| crystal | symmetry | functional | energy above hull [meV/atom] | cohesive energy [eV/atom] | density [g/cm³] |
|---|---|---|---|---|---|
| MgAl2Cl8 (magnesium aluminum chloride) | C2/c | r2SCAN+rVV10 | 20 | 3.74 | 2.16 |